Hf-doped CaTiO3 perovskite (5 Hf replacing Ti per 8 f.u.), SQS, no configurational averaging, zero stress, space group: P1, pseudocubic axes: a ≤ b ≤ c | LDA (remark: the same calculation in PBEsol on the r2SCAN+rVV10 structure missed its lab check) | optical dielectric constant along the a axis: 4.92 | clamped-ion permittivity along the b axis: 5.04 | optical permittivity ε∞ along c: 4.96
perovskite-phase SrHfO3 with 2 niobium substituted for hafnium and 1 strontium vacancy for every 8 formula units, lowest-energy config. found, stress = 0, SG P1, pseudocubic a ≤ b ≤ c | LDA (remark: the same calculation in PBEsol on the r2SCAN+rVV10 structure missed its lab check) | optical dielectric constant along the a axis: 4.70 | clamped-ion permittivity along the b axis: 4.69 | optical permittivity ε∞ along c: 4.75
rutile phase of TiO2, (111) thin film at an equibiaxial strain of +0.5%, C2/c phase, axes of the rutile prototype with a ≤ b | PBEsol on r²SCAN+rVV10 geometries (remark: this method missed its lab check; its symmetry isn't settled) | optical dielectric constant along the a axis: 7.34 | clamped-ion permittivity along the b axis: 7.34 | optical permittivity ε∞ along c: 8.85
Be-doped rock-salt MgO (8 Be replacing Mg in 16 formula units), lowest-energy config. found, stress = 0, SG P1, pseudocubic a ≤ b ≤ c | PBEsol (remark: the same calculation in PBEsol on the r2SCAN+rVV10 structure missed its lab check; the rock-salt cell is probably only metastable; the rock-salt cell is far from its ideal form) | optical dielectric constant along the a axis: 3.06 | clamped-ion permittivity along the b axis: 3.04 | optical permittivity ε∞ along c: 3.06
rock-salt MgO with 3 Be for Mg in 16 formula units, one quasi-random cell, stress-free, space group P1, pseudocubic axes a ≤ b ≤ c | PBEsol (remark: the same calculation in PBEsol on the r2SCAN+rVV10 structure missed its lab check) | optical dielectric constant along the a axis: 3.21 | clamped-ion permittivity along the b axis: 3.23 | optical permittivity ε∞ along c: 3.18
perovskite compound BaZrO3, stress-free I4/mcm crystal, a ≤ b ≤ c along the pseudocubic cell edges | LDA (remark: the same calculation in PBEsol on the r2SCAN+rVV10 structure missed its lab check) | optical dielectric constant along the a axis: 4.91 | clamped-ion permittivity along the b axis: 4.91 | optical permittivity ε∞ along c: 4.97
Ge-alloyed anatase TiO2 with 7 Ge on the Ti sublattice per 8 formula units, single SQS, zero stress, space group P-42m, ideal anatase axes with a ≤ b | LDA (remark: the same calculation in PBEsol on the r2SCAN+rVV10 structure missed its lab check) | optical dielectric constant along the a axis: 4.22 | clamped-ion permittivity along the b axis: 4.22 | optical permittivity ε∞ along c: 4.29
Mg/F co-substituted rutile TiO2 (1 Ti-site Mg and 2 O-site F per 16 f.u.), most stable configuration found, cell and ions fully relaxed, Cm symmetry, ideal rutile axes (a ≤ b) | PBEsol (remark: the same calculation in PBEsol on the r2SCAN+rVV10 structure missed its lab check) | optical dielectric constant along the a axis: 6.56 | clamped-ion permittivity along the b axis: 6.56 | optical permittivity ε∞ along c: 7.96
TiO2:Y (rutile, 2 Y_Ti + 1 V_O in 8 f.u.), (101) epilayer commensurately strained on MoO2, most stable atomic arrangement identified, sp. gr. P1, crystallographic axes of ideal rutile | PBEsol on r²SCAN+rVV10 geometries (remark: this method missed its lab check) | optical dielectric constant along the a axis: 5.21 | clamped-ion permittivity along the b axis: 5.41 | optical permittivity ε∞ along c: 5.89
perovskite compound CaHfO3, (001)-oriented film under +1% biaxial strain, space group P21/m, pseudocubic setting with a ≤ b | PBEsol (remark: the same calculation in PBEsol on the r2SCAN+rVV10 structure missed its lab check) | optical dielectric constant along the a axis: 4.46 | clamped-ion permittivity along the b axis: 4.40 | optical permittivity ε∞ along c: 4.44
perovskite compound LaAlO3, (111)-oriented film under +2% biaxial strain, space group R-3c, pseudocubic setting with a ≤ b ≤ c | PBEsol (remark: the same calculation in PBEsol on the r2SCAN+rVV10 structure missed its lab check) | optical dielectric constant along the a axis: 4.75 | clamped-ion permittivity along the b axis: 4.75 | optical permittivity ε∞ along c: 4.76
Zr-alloyed anatase TiO2 with 2 Zr on the Ti sublattice per 8 formula units, single SQS, zero stress, space group P-1, ideal anatase axes with a ≤ b | PBEsol on r²SCAN+rVV10 geometries (remark: this method missed its lab check) | optical dielectric constant along the a axis: 6.23 | clamped-ion permittivity along the b axis: 6.16 | optical permittivity ε∞ along c: 5.64